Computed values

Within PBE0@PBE, a TlBiS2(11-20) slab (R-3m, no. 166) (8.2 Å film) is found to have an E_vac − E_CBM of 2.78 eV.
Within DFT-PBEsol, an ordered InP0.5As0.5(11-20) slab (R3m, no. 160) (8.5 Å film) is found to have an E_vac − E_CBM of 4.03 eV.
Within SevenNet-l3i5 (machine-learned potential), the point defect Cr_Mo (next to 6 Se) in MoSeTe (P-6m2, no. 187) (1 in 8) (remark: doubtful: it includes the strain energy of another functional's geometry) is found to have a substitutional energy of 0.79 eV.
Within optB88-vdW, a neutral Se vacancy in 2H-WSe2 (P63/mmc) (24-atom cell, W-rich) (remark: doubtful: it includes the strain energy of another functional's geometry) is found to have a defect formation energy of 1.96 eV.
The point defect W_Ta in ScTaO4 (Cmmm, no. 65) (under -3% of biaxial strain in the (100) plane ({110} on the underlying tetragonal axes), 1 in 4) was studied in DFT-PBE (remark: doubtful), where its total magnetization of the cell equals 1 μB and its max. atomic spin moment ms equals 0.320 μB.
The point defect Pb_In in monoclinic In2Ge2O7 (1 in 6) was studied in DFT (LDA) (remark: doubtful: the moment doesn't fit the electron count, so bands are partly filled on this k-mesh), where its total magnetization of the cell equals 0.798 μB and its max. atomic spin moment ms equals 0.164 μB.
CrN (P-6m2, no. 187) was studied in r²SCAN+rVV10, where its density of states within about 0.2 eV of the Fermi energy equals 0.700 states/eV per atom and its ⟨vF⟩ equals 3.337 10⁵ m/s.
an ordered Sn0.5Ge0.5(10-10) slab (P6_3mc, no. 186) (11.2 Å film, hydrogen-capped) was studied in DFT (LDA), where its calculated VBM–CBM gap equals 0.33 eV.
A neutral Se vacancy (next to 1 Cd and 3 Zn) in CdZnSe2 (R3m) (under +2% of biaxial strain in the (0001) plane ({111} on the underlying cubic axes), 28-atom cell) was studied in DFT-PBEsol, where its average displacement of first-nearest-neighbor atoms away from the defect site equals -0.040 Å and its maximum atomic displacement in the host lattice equals 1.335 Å.
When S (α, orthorhombic, Fddd) is measured, the density is 2.09 g/cm³ (298 K). Within DFT-PBE, S (Pm-3m, no. 221) is found to have an a of 2.584 Å, a density ρ of 3.086 g/cc, an average nearest-neighbor distance of 2.584 Å and an avg. distance from S to its 6 NNs of 2.584 Å.
The neutral point defect V_Ga (site 3 of 4) in ordered GaAs0.25Sb0.75 (P3m1, no. 156) (32-atom cell, from the pure elements) was studied in DFT-PBE, where its defect formation energy equals 1.91 eV.
Within DFT-PBEsol, the (100) surface of PbCdSe2 (Pmn21) (6.1 Å film) is found to have an average nearest-neighbor distance of 2.638 Å, a slab thickness d between the centres of the outermost atoms of 4.323 Å and a closest atom–atom distance of 2.483 Å.
Within DFT (r2SCAN), a CeAgSb2(100) slab (P4/nmm, no. 129) (4.4 Å film) (remark: doubtful) is found to have a spin polarization near the Fermi level of 7.43 %.
GaAl2P3 (Imm2) was studied in GFN1-xTB (tight binding), where its average volume per atom equals 21.8 Å³ per atom.
Within B3PW91, ordered CuI0.5Cl0.5 (P-4m2, no. 115) is found to have a calculated VBM–CBM gap of 2.17 eV.
a Hf2ZrC3(001) slab (Immm, no. 71) (19.5 Å film) was studied in DFT (r2SCAN), where its density of states within about 0.2 eV of the Fermi energy equals 0.242 states/eV per atom.